gas-phase dissociative ionization e⁻ + Mo(cod) → Mo⁺ + cod + 2 e⁻, cod: 1,5-cyclooctadiene by PBE0-D3(BJ)//ωB97X-D3(BJ) (remark: not checked against measurements) => reaction threshold energy from thermochemistry at 0 K 8.96 eV